DFT results

* InTeS (No. 63): r2SCAN+rVV10 indium 5s density of states at the Fermi energy per eV per indium atom 0.042, indium 5p density of states at the Fermi energy per eV per indium atom 0.022, tellurium 5s density of states at the Fermi energy per eV per tellurium atom 0.030, tellurium 5p density of states at the Fermi energy per eV per tellurium atom 0.32, sulfur 3p density of states at the Fermi energy per eV per sulfur atom 0.048
* Y3RhGa3 (No. 12): r2SCAN yttrium 4d density of states at the Fermi energy per eV per yttrium atom 0.57, rhodium 4d density of states at the Fermi energy per eV per rhodium atom 0.30, gallium 4s density of states at the Fermi energy per eV per gallium atom 0.016, gallium 4p density of states at the Fermi energy per eV per gallium atom 0.31
* FeRh9Zn2 (No. 123): r2SCAN iron 3d density of states at the Fermi energy per eV per iron atom 0.47, rhodium 4d density of states at the Fermi energy per eV per rhodium atom 1.13, zinc 3d density of states at the Fermi energy per eV per zinc atom 0.026
* BaSc2Sb2O (No. 123): r2SCAN+rVV10 barium 5d density of states at the Fermi energy per eV per barium atom 0.068, scandium 3d density of states at the Fermi energy per eV per scandium atom 0.23, antimony 5s density of states at the Fermi energy per eV per antimony atom 0.004, antimony 5p density of states at the Fermi energy per eV per antimony atom 0.16, oxygen 2p density of states at the Fermi energy per eV per oxygen atom 0.021